Simulation summary

Cd3Hg3S5Te (Cm), In substituting for Hg (next to 4 S), 1 in 9 | r2SCAN | lattice constant a: 7.382 Å | lattice constant b: 12.81 Å | lattice constant c: 6.952 Å | mean distance from the doped site to its 4 nearest neighbours: 2.524 Å | change in volume per atom: 0.860 %
orthorhombic Ti2TaMoSi4 (Pmm2, No. 25) | r2SCAN | lattice constant a: 3.240 Å | lattice constant b: 7.870 Å | lattice constant c: 4.693 Å
CaMgGa2 (P4/mmm), Sn substituting for Ga, 1 in 16 | r2SCAN | lattice constant a: 3.490 Å | lattice constant c: 7.016 Å | mean distance from the doped site to its 13 nearest neighbours: 3.215 Å | change in volume per atom: 1.701 %
tetragonal LaRh2GaGe (I4mm, No. 107), tin at the gallium position, substitution level 1/5 | r2SCAN | lattice constant a: 4.256 Å | lattice constant c: 10.56 Å | mean distance from the doped site to its 5 nearest neighbours: 2.636 Å | change in volume per atom: 1.760 %
orthorhombic SrAg2S2 (Fddd, No. 70), sodium at the strontium position, substitution level 1/6 | r2SCAN | lattice constant a: 8.634 Å | lattice constant b: 8.457 Å | lattice constant c: 12.87 Å | mean distance from the doped site to its 6 nearest neighbours: 3.018 Å | change in volume per atom: -1.610 %
Ca4Sn2N (I41/amd), O substituting for N, 1 in 4 | r2SCAN | lattice constant a: 4.848 Å | lattice constant c: 29.15 Å | mean distance from the doped site to its 6 nearest neighbours: 2.438 Å | change in volume per atom: -0.381 %
Sc3Ru2Cu (P4/mmm), Ni substituting for Ru, 12.5% Ni | r2SCAN | lattice constant a: 3.222 Å | lattice constant c: 9.523 Å | mean distance from the doped site to its 14 nearest neighbours: 2.957 Å | change in volume per atom: -0.407 %
cubic Ti3Zn3N (Fd-3m, No. 227), copper at the zinc position (12-fold site), substitution level 1/12 | PBEsol | lattice constant a: 11.31 Å | mean distance from the doped site to its 12 nearest neighbours: 2.684 Å | change in volume per atom: -0.478 %
rhombohedral SrMg2Pt (R3m, No. 160) | r2SCAN | lattice constant a: 4.635 Å | lattice constant c: 16.99 Å
hexagonal YGaO3 (P63cm, No. 185), cadmium at the yttrium position (site 1 of 2), substitution level 1/6 | r2SCAN | lattice constant a: 6.029 Å | lattice constant c: 11.69 Å | mean distance from the doped site to its 7 nearest neighbours: 2.328 Å | change in volume per atom: -0.185 %
hexagonal CsSnSb (P63mc, No. 186), tellurium at the antimony position, substitution level 1/8 | r2SCAN | lattice constant a: 4.539 Å | lattice constant c: 14.25 Å | mean distance from the doped site to its 3 nearest neighbours: 3.109 Å | change in volume per atom: 0.883 %
hexagonal SrPd2Ga3 (P6/mmm, No. 191), zirconium at the strontium position, with 25% zirconium | r2SCAN | lattice constant a: 5.424 Å | lattice constant c: 4.233 Å | mean distance from the doped site to its 18 nearest neighbours: 3.275 Å | change in volume per atom: -3.528 %
orthorhombic TiRuIrSn (Imm2, No. 44) | r2SCAN | lattice constant a: 4.228 Å | lattice constant b: 4.230 Å | lattice constant c: 6.967 Å | density: 12.26 g/cm³ | mean distance to the nearest neighbour: 2.739 Å | mean distance from Ir to its 12 nearest neighbours: 2.823 Å
rhombohedral ZnW8N9 (R3m, No. 160), dopants close together | r2SCAN | lattice constant a: 8.581 Å | lattice constant c: 17.19 Å | shortest distance between the two Zn atoms: 2.553 Å
hexagonal Rh2Al5 (P63/mmc, No. 194), cobalt at the rhodium position (9-fold site), substitution level 1/8 | r2SCAN | lattice constant a: 7.849 Å | lattice constant c: 7.809 Å | mean distance from the doped site to its 9 nearest neighbours: 2.444 Å | change in volume per atom: -1.600 %
GaBNP, Ge substituting for Ga in a sheet, 1 in 8 | r2SCAN | lattice constant a: 3.224 Å | lattice constant b: 5.629 Å | height between the outermost atoms: 3.298 Å | mean distance from the doped site to its 2 nearest neighbours: 1.870 Å | change in area per atom: -0.529 %
hexagonal Ca2Au3Bi (P6/mmm, No. 191), sodium at the calcium position (next to 12 Au and 2 Ca), substitution level 1/12 | r2SCAN | lattice constant a: 9.650 Å | lattice constant c: 3.597 Å | mean distance from the doped site to its 14 nearest neighbours: 3.331 Å | change in volume per atom: 0.165 %
SiGe (P21/m), As substituting for Ge (next to 1 Ge and 3 Si), 6.25% As | r2SCAN | lattice constant a: 5.544 Å | lattice constant b: 3.918 Å | lattice constant c: 7.841 Å | mean distance from the doped site to its 4 nearest neighbours: 2.451 Å | change in volume per atom: -0.212 %
hexagonal perovskite Ba5Nb4O15, vanadium at the niobium position (6-fold site), substitution level 1/4 | r2SCAN | lattice constant a: 5.778 Å | lattice constant c: 11.77 Å | mean distance from the doped site to its 6 nearest neighbours: 1.958 Å | change in volume per atom: -1.243 %
monoclinic Ca4MgSn3 (C2/c, No. 15) | PBEsol | lattice constant a: 13.56 Å | lattice constant b: 12.17 Å | lattice constant c: 5.989 Å
hexagonal Zr5AgSn3 (P63/mcm, No. 193), aluminum at the silver position, substitution level 1/4 | r2SCAN | lattice constant a: 8.726 Å | lattice constant c: 5.924 Å | mean distance from the doped site to its 8 nearest neighbours: 2.841 Å | change in volume per atom: -0.227 %
MgHfNiCu (F-43m), Mn substituting for Cu, 1 in 8 | r2SCAN | lattice constant a: 6.218 Å | mean distance from the doped site to its 8 nearest neighbours: 2.656 Å | change in volume per atom: -0.448 %
Ba2CaNBi (P4/mmm) | r2SCAN | lattice constant a: 5.566 Å | lattice constant c: 4.976 Å | density: 5.792 g/cm³ | mean distance to the nearest neighbour: 2.855 Å | mean distance from Ca to its 2 nearest neighbours: 2.488 Å
orthorhombic FePtPdNi5 (Amm2, No. 38) | PBEsol | lattice constant a: 3.590 Å | lattice constant b: 7.177 Å | lattice constant c: 7.297 Å
trigonal zinc fluorotitanate (ZnTiF6) (P-31c, No. 163), aluminum at the titanium position, substitution level 1/6 | r2SCAN | lattice constant a: 4.919 Å | lattice constant c: 9.142 Å | mean distance from the doped site to its 6 nearest neighbours: 1.811 Å | change in volume per atom: -2.563 %
Ti2ZnN MAX phase, ruthenium at the zinc position, substitution level 1/8 | r2SCAN | lattice constant a: 2.980 Å | lattice constant c: 13.37 Å | mean distance from the doped site to its 12 nearest neighbours: 2.861 Å | change in volume per atom: -1.148 %
BaRhO6I (P312) | r2SCAN | lattice constant a: 5.234 Å | lattice constant c: 5.793 Å | density: 5.595 g/cm³ | mean distance to the nearest neighbour: 2.007 Å | shortest distance between two atoms: 1.909 Å
rhombohedral Ta3Fe8Sn (R3m, No. 160) | PBEsol | lattice constant a: 4.773 Å | lattice constant c: 23.37 Å | density: 11.98 g/cm³ | mean distance to the nearest neighbour: 2.504 Å | mean distance from Fe to its 6 nearest neighbours: 2.386 Å
trigonal TiPtTe4 (P-3m1, No. 164), antimony at the tellurium position (next to 3 Ti), substitution level 1/16 | r2SCAN+D3(BJ) | lattice constant a: 3.933 Å | lattice constant c: 11.77 Å | mean distance from the doped site to its 3 nearest neighbours: 2.791 Å | change in volume per atom: -0.841 %
A15 V3Pd, arsenic at the vanadium position, substitution level 1/24 | r2SCAN | lattice constant a: 4.786 Å | mean distance from the doped site to its 14 nearest neighbours: 2.807 Å | change in volume per atom: 0.320 %
Nb3ReSe8, tungsten at the niobium position (site 3 of 3) in a sheet, substitution level 1/9 | PBEsol | lattice constant a: 3.345 Å | lattice constant b: 11.60 Å | height between the outermost atoms: 3.450 Å | mean distance from the doped site to its 6 nearest neighbours: 2.545 Å | change in area per atom: -0.894 %
monoclinic CsHf2Br9 (P2/c, No. 13), chlorine at the bromine position (site 1 of 5), with 2.78% chlorine | HSE06 | lattice constant a: 10.61 Å | lattice constant b: 7.256 Å | lattice constant c: 13.53 Å | mean distance from the doped site to its 2 nearest neighbours: 2.570 Å | change in volume per atom: -0.444 %